We ran r2SCAN on the S$_{\mathrm{N}}$ defect in c-boron nitride (charge +1) and found that its interatomic separation r(S-B) for the 4 B atoms closest to S is 1.79 Å and its stretching force constant between sulfur and each of its 4 nearest boron atoms is 16.6 eV/Å².